DFT results

With PBEsol, we obtain for AuAgK₂Se₂ (space group C2/m) (remark: doubtful) an effective mass of electrons of 0.38 m_0. Calculations on HgCd3S3Te (space group P3m1) with TASK yield an effective mass of electrons of 0.15 m_0. With BEEF-vdW, we obtain for Sn₃PdP₄ (space group Pmm2) a computed VBM–CBM gap of 0.0 eV. Calculations on GaCoFeZr (space group F4̄3m) with RPA@r2SCAN yield an E_form of -0.4 eV/atom. With HSEsol, we obtain for GaAl₃Se₆ (space group Cm) a computed lowest direct band-gap energy E_dir of 2.895 eV. With MACE-MPA-0 (machine-learned potential), we obtain for Ga₅InP₂Sb₄ (space group P3m1) (1 GPa) a mean atomic volume of 27 Å^3/atom. Calculations on Al₃Cu₅ (space group P3m1) with rVV10 yield a mean atomic volume of 14 Å^3/atom. With r2SCAN, we obtain for Ge₂SeTe (space group Cm) an E_form of -0.1 eV/atom. Calculations on RaO (radium oxide) (space group P6₃/mmc) with PBEsol yield a mean atomic volume of 22 Å^3/atom. With HSEsol, we obtain for ScHfAs (space group P4/nmm) (on the lattice of ScHfSb) a DOS within ~0.2 eV of EF of 0.588 states/eV per atom. Calculations on Mn2InN (space group P63/mmc) with SevenNet-0 (machine-learned potential) (remark: not the ground state) yield a bulk elastic modulus of 81 GPa. With HSE06, we obtain for Ag4SnSiS6 (space group Cm) (+4.5% shear strain between [100] and [010]) a computed lowest direct band-gap energy E_dir of 1.105 eV, an E(ε) − E(0) of 2.520 meV atom⁻¹ and a τ of 0.778 GPa. Calculations on SnAg₂BaTeS₂Se (space group P1) with HSE06 yield a computed VBM–CBM gap of 1.5 eV. Calculations on La₂Si₂O₇ (lanthanum disilicate) (space group C2/m) with HISS+SOC yield a computed VBM–CBM gap of 7.1 eV. Calculations on Zr₅SSe₈Te (space group P3m1) with rev-vdW-DF2 yield a DOS within ~0.4 eV of EF of 0.198 states/eV per atom. Calculations on Ga5AlAs4Sb2 (space group P3m1) (+2.4% biaxial strain in the (0001) plane) with N12 yield an E(ε) − E(0) of 11.24 meV atom⁻¹ and an average in-plane normal stress (+ tensile, − compressive) of 3.103 GPa.